Formula & System & Functional & ¹⁷O isotropic hyperfine coupling constant [MHz] & ¹⁷O dipolar hyperfine coupling T (A∥ = a_iso + 2T) [MHz] & Nuclear quadrupole coupling constant of ¹⁷O [MHz] & Asymmetry of the EFG tensor & Local spin population from Voronoi analysis [electrons] & net s-electron spin within the atom's projector augmented-wave sphere [electrons] \\
\hline
corundum (Al2O3) & Ga–vacancy defect pair (GaAl–VAl), charge -2, spin 1/2, about C1 symmetry, nucleus: O with 3 Al at 1.77 to 1.85 Å, 2.71 Å from the atom with the most spin & HSE06 & -4.50 & -4.45 & 3.93 & 0.15 & 0.023 & 0.001 \\